Simulation summary

| formula | symmetry | system | theory | remark | result |
|---|---|---|---|---|---|
| Si | Fd-3m | W on Si's site at the perfect 60° dislocation, Burgers vector 1/2⟨110⟩, line along ⟨110⟩, glide plane (111), core structure: glide set, with a 5/7 ring and its core atoms paired along the line, one defect per 15.4 Å of line | HSE06 on r2SCAN geometries | the same calculation in r2SCAN missed its lab check | segregation energy to the dislocation for charge state 0, sign chosen so that positive means attraction 1.11 eV |
| SiC | P6$_3$mc | tantalum on the silicon sublattice at the Si core of a basal 90° Shockley partial, 4H polytype, Burgers vector 1/3⟨1-100⟩, line along ⟨11-20⟩, glide plane (0001), core structure: glide set, with the double-period reconstruction, one defect per 12.3 Å of line | HSE06 on r2SCAN geometries | the same calculation in r2SCAN missed its lab check in Si | segregation energy to the dislocation for charge state +1, sign chosen so that positive means attraction 0.95 eV; segregation energy to the dislocation for charge state 0, sign chosen so that positive means attraction 1.51 eV |
| GaP | F$\bar{4}$3m | Si substituting for P at the Ga core of the full 60° dislocation, Burgers vector 1/2⟨110⟩, line along ⟨110⟩, glide plane (111), core structure: glide set, with a 5/7 ring and a single period, one defect per 15.4 Å of line | r²SCAN | this method missed its lab check in Si; includes the potential of a charged line, which depends on the cell | segregation energy to the dislocation for charge state -1, sign chosen so that positive means attraction 0.74 eV |